Simulation summary

crystal, case, theory, remark, result
Ru(C6H6)(chd)* → Ru(cyclo[CCHCHCHCHCH])(chd)* + H* on Ru(10-15) with 5.9 NH/nm² preadsorbed, "1.69 nm² cell, chd: 1,3-cyclohexadiene", rev-vdW-DF2, "this method missed its lab check on clean surfaces' barriers; the layer rearranges into a higher form than its reference, and a lower one may exist; the search may have missed a lower arrangement of the layer", barrier height from the adsorbed reactant to the transition state 0.61 eV; transition-state energy referenced to the vapour-phase reactant -1.47 eV; ΔETS relative to the clean surface (gas-phase reference for both) 2.37 eV
the reaction CCH2CHCCCHCHC* → CCH2CHCC* + CHCHC* on Ir(100), -, r²SCAN+rVV10//rev-vdW-DF2, the same calculation in rev-vdW-DF2 missed its lab check, barrier height from the adsorbed reactant to the transition state 1.87 eV
formation of 2 NH2* from N2H4* on Mo(321) with acac preadsorbed at an areal density of 1.8 nm⁻², "1.67 nm² cell, acac: acetylacetonate", RPBE//rev-vdW-DF2, the layer has a lower arrangement that the search missed, "barrier height from the adsorbed reactant to the transition state 0.14 eV; Ea,rev (from separately adsorbed products) 3.52 eV"
reaction Rh(MeCp)(chd)* → Rh(cyclo[C(CH2)CHCHCHCH])(chd)* + H* on Rh(111) precovered with 10.2 H per nm², "1.57 nm² cell, chd: 1,3-cyclohexadiene", RPBE//rev-vdW-DF2, "the reactant is unbound in this method, so this means little", barrier height from the adsorbed reactant to the transition state 0.76 eV